1. Ga4Al2P3As3 (P-4m2, tetragonal), +3% uniaxial strain along [100]: r2SCAN ΔE vs. the undeformed cell 7.600 meV/atom, uniaxial stress (+ tensile, − compressive) 3.709 GPa
2. tetragonal rutile SnO2, +3% shear strain between [001] and [110]: r2SCAN ΔE vs. the undeformed cell 3.417 meV/atom, τ_shear 3.002 GPa
3. InGa3NP2As (Pmm2, orthorhombic), +3% biaxial strain in the (001) plane: PBEsol ΔE vs. the undeformed cell 12.91 meV/atom, direction-averaged in-plane stress σip (positive for tension) 3.410 GPa
4. pyrite-type MgO2, +3% uniaxial strain along [001], other dimensions held: r2SCAN ΔE vs. the undeformed cell 6.555 meV/atom, uniaxial stress (+ tensile, − compressive) 7.130 GPa
5. Zn4S2SeTe (Pm, monoclinic), +1.6% uniaxial strain along [100], other dimensions held: PET-MAD-S 1.6+D3(BJ) (machine-learned potential) ΔE vs. the undeformed cell 2.205 meV/atom, uniaxial stress (+ tensile, − compressive) 1.977 GPa
6. CsAuMgTe2 (Cmme), +1.5% biaxial strain in the (010) plane: r2SCAN ΔE vs. the undeformed cell 1.370 meV/atom, direction-averaged in-plane stress σip (positive for tension) 0.392 GPa
7. MgHfN2 (I41/amd, tetragonal), +2.4% uniaxial strain along [100]: r2SCAN ΔE vs. the undeformed cell 6.901 meV/atom, uniaxial stress (+ tensile, − compressive) 8.198 GPa
8. AlGa2PAs2 (I-4m2, tetragonal), +2% uniaxial strain along [100]: PBEsol ΔE vs. the undeformed cell 3.096 meV/atom, uniaxial stress (+ tensile, − compressive) 2.246 GPa